Computed values

| Formula | Space group | Case | Method | Remark | Result | experiment |
|---|---|---|---|---|---|---|
| In3PSb2 | I-4m2, #119 | +0.5% biaxial strain in the (001) plane | PET-MAD-S 1.6 (machine-learned potential) | - | volume 31.8 Å3/atom | - |
| MoSi7C8 | R3m, #160 | -0.5% uniaxial strain along [0001] | r2SCAN | - | mean transverse strain ε_trans 0.058 % | - |
| AlSc2YN4 | Cccm, #66 | - | r2SCAN | - | harmonic mean of the directional hole effective masses 0.369 m_e; configurational energy (I4/mmm ordering taken as zero) 29.17 meV atom⁻¹ | - |
| BaSrTi2O6 | P4/mmm | -1.5% biaxial strain in the (001) plane | PBE | - | computed band gap E_g 1.73 eV | Ba0.5Sr0.5TiO3 (alloy, Pm-3m): optical gap = 3.96 eV (film) |
| Au4CeSi2 | Cmmm, #65 | -1.5% biaxial strain in the (100) plane | PBE | - | computed band gap E_g 0.00 eV | - |
| Mo2Pt2Cu | I4mm | - | r2SCAN | - | volume 14.5 Å3/atom | - |
| CaSe | Fm-3m | on the lattice of PbSe | PBEsol | - | m_e* 0.42 m_e | - |
| 1T-titanium(IV) selenide | P-3m1, #164 | at 2 GPa | PBE+D3(BJ) | - | volumetric strain -3.890 % | - |
| PtPdSi2 | Pmn21 | - | PBEsol | - | volume 14.7 Å3/atom | - |
| Cd2SeTe | P3m1 | -0.8% biaxial strain in the (0001) plane | PBE+D3 | - | E_strain 0.941 meV atom⁻¹; average in-plane normal stress (+ tensile, − compressive) -0.566 GPa | - |
| Sb4S3Te3 | C2/m, #12 | +2% biaxial strain in the (001) plane, other dimensions held | LDA | - | E_strain 6.020 meV atom⁻¹; average in-plane normal stress (+ tensile, − compressive) 1.588 GPa | - |
| NbTaLi2O6 | C2, #5 | -1.5% biaxial strain in the (001) plane | r2SCAN | - | volume 11.6 Å3/atom | - |
| CoTlAsO4 | C2/c, #15 | - | PBE+U | - | magnetization M 0.00 μB/atom | - |
| V2CGe | P63/mmc, #194 | on the lattice of Cr2CGe | rSCAN | - | density of states within about 0.2 eV of the Fermi energy 0.565 states/eV per atom | - |
| ZrTiPb2O6 | P4/mmm, #123 | - | MACE-MPA-0 (machine-learned potential) | - | volume 13.8 Å3/atom | - |
| Cs2FCl | P4/mbm, #127 | - | PBEsol | without LO-TO splitting | ω_max(Γ) 214 cm-1 | - |
| Al3As2P | Cmc21 | - | SCAN | - | harmonic mean of the directional hole effective masses 0.365 m_e | - |
| ε-cobalt monosilicide | - | at 6 GPa | r2SCAN | - | melting temperature 2124 K | CoSi (B20, P213) at ambient pressure: melting point = 1460 °C |
| zeta′-SnAu5 | - | -3% uniaxial strain along [1-100] | PBE | - | density of states within about 0.2 eV of the Fermi energy 0.276 states/eV per atom; E_strain 3.324 meV atom⁻¹; uniaxial stress (tension positive) -2.247 GPa | - |
| Al3NiCoIr | P4mm, #99 | - | PET-OMat-S (machine-learned potential) | - | single-crystal elastic constant C44 121.6 GPa; Poisson's ratio (Voigt–Reuss–Hill average) 0.281; aggregate compressional wave velocity V_P 5.958 km/s; polycrystalline shear wave velocity 3.285 km/s; Debye temperature from elastic constants 469.7 K | - |
| Pb2SSe | R-3m, #166 | - | PET-OMat-S (machine-learned potential) | - | single-crystal elastic constant C44 38.14 GPa; Poisson's ratio (Voigt–Reuss–Hill average) 0.284; aggregate compressional wave velocity V_P 3.245 km/s; polycrystalline shear wave velocity 1.783 km/s; Debye temperature from elastic constants 193.7 K | - |
| Al5P2As3 | I-4m2 | +2% uniaxial strain along [100] | HSE06 | - | computed E_g^dir 2.158 eV | - |
| ZnHgCd2Se4 | Cm, #8 | - | PET-OMat-S (machine-learned potential) | - | volume 26.9 Å3/atom | - |
| PbSiN2 | P3m1, #156 | - | LDA | - | computed band gap E_g 0.78 eV | - |